- 4H-silicon carbide (P63mc, no. 186), substitutional sulfur impurity at the silicon site, Si k-site, spin moment 0 μB at q = 0, 1 μB at q = -1, not the ground-state structure at q = 0 but a metastable one: HISS (remark: such values missed their lab check) vertical defect-to-conduction-band transition energy, initial charge -1 0.96 eV, vertical luminescence energy for valence-band hole capture, initial defect charge -1 2.72 eV
- monoclinic HfO2 (P21/c), P on Hf's site, net spin 0 μB at charge +1 and 1 μB at charge 0, in a metastable form at charge 0: HSE06 hybrid DFT (remark: one charge is never the lowest (negative U); such energies were too low in their lab check) vertical defect-to-conduction-band transition energy, initial charge 0 1.84 eV
- beta-gallium oxide (C2/m, no. 12), nitrogen interstitial, net magnetization 1 μB (q = 0), 0 μB (q = -1), metastable geometry for q = -1: r2SCAN meta-GGA (remark: a lower electronic state was found; such energies were too low in their lab check) vertical defect-to-conduction-band transition energy, initial charge -1 1.40 eV
- bixbyite indium oxide, substitutional aluminum impurity at the indium site, at the In site with 6 O neighbors (average distance 2.19 Å), spin moment 1 μB in the +1 charge state and 0 μB in the 0 charge state, with the 0 charge state in a metastable structure: HSE06 hybrid DFT (remark: the host also self-traps holes; such energies were too low in their lab check) vertical excitation energy from the VBM to the defect level, initial charge state +1 2.13 eV
- Si2N2O (Cmc21), Sn on Si's site, net spin 0 μB at charge 0 and 1 μB at charge -1: HSE06 hybrid DFT (remark: one charge is never the lowest (negative U); such energies were too low in their lab check) vertical defect-to-conduction-band transition energy, initial charge -1 3.28 eV, vertical luminescence energy for valence-band hole capture, initial defect charge -1 3.32 eV
- diamond cubic silicon (Fd-3m, no. 227), vacancy–lithium complex (V_Si–Li_i), spin state with total moment 2 μB for defect charge -1 and 1 μB for defect charge -2: HSE06 hybrid DFT (remark: the spin is unsure; such energies were too low in their lab check) vertical defect-to-conduction-band transition energy, initial charge -2 0.32 eV, vertical luminescence energy for valence-band hole capture, initial defect charge -2 0.82 eV
- α-alumina, oxygen vacancy, spin state with total moment 0 μB for defect charge 0 and 1 μB for defect charge -1: DD-r²SCAN (remark: one charge is never the lowest (negative U); such values missed their lab check) vertical defect-to-conduction-band transition energy, initial charge -1 3.10 eV, vertical luminescence energy for valence-band hole capture, initial defect charge -1 7.05 eV
- hexagonal lanthanum oxide, substitutional aluminum impurity at the lanthanum site, spin state with total moment 0 μB for defect charge 0 and 1 μB for defect charge -1: DD-r²SCAN (remark: depends on the cell's size; such values missed their lab check) vertical defect-to-conduction-band transition energy, initial charge -1 1.81 eV